Computed values

[SevenNet-0 (machine-learned potential)] SrLaZnNbO6 (space group P1), in the unit cell of BaLaZnNbO6: lowest optical phonon at the zone centre (negative if imaginary) = 56.83 cm⁻¹
[rVV10] TiSTe (space group P3m1): lowest optical phonon at the zone centre (negative if imaginary) = 19.77 cm⁻¹
[r²SCAN] Na2SrPbCl6 (space group R3): lowest optical phonon at the zone centre (negative if imaginary) = 62.52 cm⁻¹, mean electronic relative permittivity = 2.853, long-wavelength refractive index (mean over directions) = 1.689, birefringence (extraordinary less ordinary index) = -0.013
[PBEsol] NiZn5 (space group R32): lowest optical phonon at the zone centre (negative if imaginary) = 106.3 cm⁻¹
[r²SCAN] stannite copper cadmium tin sulfide (space group I-42m), +2.4% strain along [001], no Poisson relaxation: lowest optical phonon at the zone centre (negative if imaginary) = 63.21 cm⁻¹
[MACE-MPA-0+D3(BJ) (machine-learned potential)] AlCl2I (space group C2/m), in the unit cell of GaCl2I: lowest optical phonon at the zone centre (negative if imaginary) = 40.53 cm⁻¹
[PBEsol] LiAg2SbS4 (space group I-4), -1% uniaxial strain along [110]: lowest optical phonon at the zone centre (negative if imaginary) = 27.13 cm⁻¹
[PBEsol] BaAuAgGe2 (space group I-4m2): lowest optical phonon at the zone centre (negative if imaginary) = 32.74 cm⁻¹, resistivity from phonons at 300 K (in the basal plane) = 24.59 μΩ cm, resistivity from phonons at 300 K (along c) = 12.95 μΩ cm, electron-phonon coupling constant λ = 0.449, electrons' mean free path at 300 K = 8.249 nm
[PBEsol] Pt5Ag3 (space group R-3m): lowest optical phonon at the zone centre (negative if imaginary) = 80.85 cm⁻¹, resistivity from phonons at 300 K (in the basal plane) = 6.574 μΩ cm, resistivity from phonons at 300 K (along c) = 8.477 μΩ cm, electron-phonon coupling constant λ = 0.227, electrons' mean free path at 300 K = 12.47 nm
[PBEsol] SrZrN2 (space group P4/nmm): lowest optical phonon at the zone centre (negative if imaginary) = 76.54 cm⁻¹, mean lattice thermal conductivity at 300 K = 4.495 W/(m K), lattice thermal conductivity across the c axis at 300 K = 4.884 W/(m K), lattice thermal conductivity along the c axis at 300 K = 3.717 W/(m K), mean lattice thermal conductivity at 300 K with a single isotope of each element = 4.514 W/(m K)
[PET-OMat-S (machine-learned potential)] C15 NbCr2 (space group Fd-3m), +2.4% uniaxial strain along [110], other dimensions held: lowest optical phonon at the zone centre (negative if imaginary) = 178.1 cm⁻¹
[PBEsol] AlB4N5 (space group Imm2), biaxial ε∥ = -1%, (001) plane: lowest optical phonon at the zone centre (negative if imaginary) = 288.2 cm⁻¹, mean lattice thermal conductivity at 300 K = 218.6 W/(m K), mean lattice thermal conductivity at 300 K with a single isotope of each element = 249.5 W/(m K)
[r²SCAN] La2FeSn (space group R3m) (remark: not the ground state): lowest optical phonon at the zone centre (negative if imaginary) = 80.75 cm⁻¹
[r²SCAN] RbNaZn2P2 (space group P-3m1): lowest optical phonon at the zone centre (negative if imaginary) = 61.76 cm⁻¹
[vdW-DF] NaGeAs (space group R3m): lowest optical phonon at the zone centre (negative if imaginary) = 87.59 cm⁻¹
[HSE06] Al6N3PAs2 (space group P31m): lowest optical phonon at the zone centre (negative if imaginary) = 128.2 cm⁻¹
[PET-OMat-S (machine-learned potential)] Ba2CrSbO6 (space group C2/m), in the unit cell of Sr2CrSbO6: lowest optical phonon at the zone centre (negative if imaginary) = 134.1 cm⁻¹
[r²SCAN] Fe2O5 (space group C2/m) (remark: not the ground state; doubtful): lowest optical phonon at the zone centre (negative if imaginary) = -92.93 cm⁻¹
[SOGGA] AgHg2GaSe4 (space group I-42m): lowest optical phonon at the zone centre (negative if imaginary) = 19.85 cm⁻¹
[PBEsol] Ge2SnS2Te (space group P3m1) (remark: doubtful: it relaxed to a cell whose proportions differ from the given one's by over 8%): lowest optical phonon at the zone centre (negative if imaginary) = 45.30 cm⁻¹
[HSE06] Ti4Ni4In2BiSb (space group I-4), biaxial ε∥ = -1.5%, (001) plane: lowest optical phonon at the zone centre (negative if imaginary) = 94.09 cm⁻¹
[PBEsol] TiAgZnGa (space group Pmmm): lowest optical phonon at the zone centre (negative if imaginary) = 96.61 cm⁻¹
[HISS] SrCoS2O8 (space group C2/m), in the unit cell of BaCoS2O8: lowest optical phonon at the zone centre (negative if imaginary) = -29.43 cm⁻¹
[PBEsol] Ba2CaRuO6 (space group I4/m) (remark: not the ground state): lowest optical phonon at the zone centre (negative if imaginary) = 32.33 cm⁻¹
[LDA] NiBiIn4 (space group P4/mmm): lowest optical phonon at the zone centre (negative if imaginary) = 45.49 cm⁻¹
[PBEsol] Zr4CdGa (space group I422), [110] axis strained uniaxially by +1%: lowest optical phonon at the zone centre (negative if imaginary) = 87.01 cm⁻¹
[PET-OMat-S (machine-learned potential)] CdCN2 (space group R-3m), +1.5% shear strain between [0001] and [11-20]: lowest optical phonon at the zone centre (negative if imaginary) = 173.9 cm⁻¹
[SevenNet-l3i5 (machine-learned potential)] Hf4C2AsTe (space group P-6m2): lowest optical phonon at the zone centre (negative if imaginary) = 47.89 cm⁻¹
[PBEsol] K2PbGeBr6 (space group R3): lowest optical phonon at the zone centre (negative if imaginary) = 35.54 cm⁻¹, mean electronic relative permittivity = 5.082, long-wavelength refractive index (mean over directions) = 2.254
[r²SCAN] InGa3N2As2 (space group P3m1): lowest optical phonon at the zone centre (negative if imaginary) = 34.70 cm⁻¹
[rVV10] AtBr3 (space group Cmc21): lowest optical phonon at the zone centre (negative if imaginary) = 33.15 cm⁻¹
[r²SCAN] Rh2PtNiAl4 (space group R-3m), +1.5% shear strain between [1-100] and [0001]: lowest optical phonon at the zone centre (negative if imaginary) = 101.3 cm⁻¹